crystal & case & theory & remark & molecular adsorption energy (negative if bound) [eV] \\
\hline
amorphous Si$_{3}$N$_{4}$ surface with 4.3 NH$_{2}$ nm⁻² and 4.3 NH nm⁻² & WF6 adsorbed on a full inhibitor layer of acetic acid (bound by AcOH + NH2* → C2H3O2* + NH3; 4.3 per nm²), less one molecule per cell,, supercell area of 1.16 nm² & r2SCAN+rVV10 & not checked against measurements; one patch of a glass that a learned potential made; the slab has a lower form & -0.84 \\
clean (110) surface of tungsten & bis(cyclopentadienyl)dimethylhafnium adsorbed on a full inhibitor layer of bis(dimethylamino)dimethylsilane (bound by SiMe2(NMe2)2 → SiC4H12N* + C2H6N*; 1.3 per nm²), supercell area of 1.48 nm² & r2SCAN+rVV10 & not checked against measurements & -0.75 \\
a-SiO$_{2}$ slab with 4.1 surface OH per nm² & bis(2,4-dimethylpentadienyl)ruthenium adsorbed on a full inhibitor layer of bis(dimethylamino)dimethylsilane (bound by SiMe2(NMe2)2 + H* → SiC4H12N* + C2H7N; 2.1 per nm²), less one molecule per cell,, supercell area of 1.45 nm² & optB88-vdW//r2SCAN+rVV10 & not checked against measurements; one patch of a glass that a learned potential made; the reference layer relaxed to a lower form; the slab has a lower form & -1.08 \\
amorphous HfO2 with 6.7 OH per nm² & tetrakis(dimethylamido)hafnium adsorbed on a full inhibitor layer of benzenethiol (bound by PhSH + OH* → C6H5S* + H2O; 4.2 per nm²), less one molecule per cell,, 1.19 nm² cell & optB88-vdW//r2SCAN+rVV10 & not checked against measurements; one patch of a glass that a learned potential made & -1.16 \\